Computed values

transition-state theory on ωB97M-V//r2SCAN+rVV10 gives H2 adsorbed on amorphous SiO2 with 4.1 OH per nm², carrying the product of O-H* + Mo(PhEt)2 → O-Mo(PhEt)(PhEt·H)* (1.45 nm² cell) (remark: not checked against measurements; one patch of a glass that a learned potential made; the precursor's own reaction is doubtful; the slab has a lower form) a common logarithm of k_des in s⁻¹ for the molecularly adsorbed species leaving intact at 150 °C of 12.8, a common logarithm of k_des in s⁻¹ for the molecularly adsorbed species leaving intact at 250 °C of 12.8, a common logarithm of k_des in s⁻¹ for the molecularly adsorbed species leaving intact at 350 °C of 12.8 and a common logarithm of k_des in s⁻¹ for the molecularly adsorbed species leaving intact at 450 °C of 12.8.

transition-state theory on optB88-vdW//r2SCAN+rVV10 gives tetrakis(dimethylamido)hafnium adsorbed on a full inhibitor layer of butylamine (bound by BuNH2 → C4H10N* + ½ H2; 6.1 per nm²), less one molecule per cell, on bare Cu(111) surface (1.48 nm² cell) (remark: not checked against measurements; with estimated vibrations) a common logarithm of k_des in s⁻¹ for the molecularly adsorbed species leaving intact at 150 °C of 10.1, a common logarithm of k_des in s⁻¹ for the molecularly adsorbed species leaving intact at 250 °C of 11.9 and a common logarithm of k_des in s⁻¹ for the molecularly adsorbed species leaving intact at 350 °C of 13.0.

transition-state theory on r2SCAN+rVV10 predicts that bis(cyclopentadienyl)dihydridomolybdenum adsorbed on a full inhibitor layer of butanethiol (bound by BuSH → C4H9S* + ½ H2; 5.6 per nm²), less one molecule per cell, on TiN (100), bare (1.78 nm² cell) (remark: not checked against measurements; the reference layer relaxed to a lower form; with estimated vibrations) has a common logarithm of k_des in s⁻¹ for the molecularly adsorbed species leaving intact at 150 °C of 12.3.

transition-state theory on r2SCAN+rVV10 gives tetrakis(ethylmethylamido)hafnium adsorbed on a full inhibitor layer of ethanol (bound by EtOH → C2H5O* + ½ H2; 5.7 per nm²), less one molecule per cell, on bare Ru(0001) (1.57 nm² cell) (remark: not checked against measurements; with estimated vibrations) a common logarithm of k_des in s⁻¹ for the molecularly adsorbed species leaving intact at 150 °C of 12.3.

transition-state theory on optB88-vdW//r2SCAN+rVV10 gives (1-ethyl-1,4-cyclohexadiene)(ethylbenzene)ruthenium adsorbed on H-capped silicon (100)-(2×1) surface, one H on each atom of the dimers (1.18 nm² cell) (remark: not checked against measurements) a common logarithm of k_des in s⁻¹ for the molecularly adsorbed species leaving intact at 150 °C of 9.3, a common logarithm of k_des in s⁻¹ for the molecularly adsorbed species leaving intact at 250 °C of 11.0, a common logarithm of k_des in s⁻¹ for the molecularly adsorbed species leaving intact at 350 °C of 12.2 and a common logarithm of k_des in s⁻¹ for the molecularly adsorbed species leaving intact at 450 °C of 13.0.

transition-state theory on rev-vdW-DF2//r2SCAN+rVV10 gives tetrakis(dimethylamido)hafnium adsorbed on a full inhibitor layer of aniline (bound by aniline + OH* → C6H6N* + H2O; 3.9 per nm²), less one molecule per cell, on amorphous Ta₂O₅ surface with an OH density of 4.7 nm⁻² (1.27 nm² cell) (remark: not checked against measurements; one patch of a glass that a learned potential made; the slab has a lower form; with estimated vibrations) a common logarithm of k_des in s⁻¹ for the molecularly adsorbed species leaving intact at 150 °C of 12.5.

transition-state theory on r2SCAN+rVV10 gives (cyclopentadienyl)tris(dimethylamido)hafnium adsorbed on a full inhibitor layer of butylamine (bound by BuNH2 → C4H10N* + ½ H2; 6.1 per nm²), less one molecule per cell, on bare W(110) (1.48 nm² cell) (remark: not checked against measurements; with estimated vibrations) a common logarithm of k_des in s⁻¹ for the molecularly adsorbed species leaving intact at 150 °C of 11.6.

transition-state theory on HSE06-D3(BJ)//r2SCAN+rVV10 gives tetrakis(dimethylamido)hafnium adsorbed on a full inhibitor layer of butylphosphonic acid (bound by BuPO3H2 + OH* → PC4H10O3* + H2O; 5.6 per nm²), less one molecule per cell, on OH-covered Cu₂O(100) (5.6 bridging OH per nm²), a model for native Cu oxide (1.43 nm² cell) (remark: not checked against measurements; the reference layer relaxed to a lower form; with estimated vibrations) a common logarithm of k_des in s⁻¹ for the molecularly adsorbed species leaving intact at 150 °C of 11.7.

transition-state theory on optB88-vdW//r2SCAN+rVV10 predicts that H2 adsorbed on a full inhibitor layer of ethanethiol (bound by EtSH + OH* → C2H5S* + H2O; 4.5 per nm²) on amorphous Al2O3 with 7.2 OH per nm² (1.11 nm² cell) (remark: r2SCAN+rVV10 missed its lab check on layers' densities and losses; one patch of a glass that a learned potential made; the slab has a lower form) has a common logarithm of k_des in s⁻¹ for the molecularly adsorbed species leaving intact at 150 °C of 12.9, a common logarithm of k_des in s⁻¹ for the molecularly adsorbed species leaving intact at 250 °C of 12.9, a common logarithm of k_des in s⁻¹ for the molecularly adsorbed species leaving intact at 350 °C of 12.9 and a common logarithm of k_des in s⁻¹ for the molecularly adsorbed species leaving intact at 450 °C of 12.8.

transition-state theory on rev-vdW-DF2//r2SCAN+rVV10 predicts that tetrakis(dimethylamido)zirconium adsorbed on a full inhibitor layer of (dimethylamino)trimethylsilane (bound by SiMe3(NMe2) + H* → SiC3H9* + C2H7N; 3.0 per nm²) on hydroxylated (-111) surface of monoclinic ZrO₂, with 4.5 bridging OH groups per nm² (1.33 nm² cell) (remark: not checked against measurements; with estimated vibrations) has a common logarithm of k_des in s⁻¹ for the molecularly adsorbed species leaving intact at 150 °C of 12.8.

transition-state theory on rev-vdW-DF2//r2SCAN+rVV10 gives (cyclopentadienyl)tris(dimethylamido)hafnium adsorbed on a full inhibitor layer of butanethiol (bound by BuSH + OH* → C4H9S* + H2O; 3.3 per nm²) on amorphous HfO₂ surface with an OH density of 6.7 nm⁻² (1.19 nm² cell) (remark: not checked against measurements; one patch of a glass that a learned potential made; with estimated vibrations) a common logarithm of k_des in s⁻¹ for the molecularly adsorbed species leaving intact at 150 °C of 11.8.

transition-state theory on rev-vdW-DF2//r2SCAN+rVV10 predicts that Mo(CO)6 adsorbed on a full inhibitor layer of trimethylamine (bound by NMe3 → C3H8N* + ½ H2; 3.3 per nm²) on bare Mo(110) surface (1.54 nm² cell) (remark: not checked against measurements; it binds more strongly between the inhibitors; with estimated vibrations) has a common logarithm of k_des in s⁻¹ for the molecularly adsorbed species leaving intact at 150 °C of 12.5.

transition-state theory on rev-vdW-DF2//r2SCAN+rVV10 gives tetrakis(tert-butoxo)hafnium adsorbed on amorphous Si₃N₄ surface with 4.3 NH₂ nm⁻² and 4.3 NH nm⁻² (2.33 nm² cell) (remark: not checked against measurements; one patch of a glass that a learned potential made; the slab has a lower form) a common logarithm of k_des in s⁻¹ for the molecularly adsorbed species leaving intact at 150 °C of 11.8.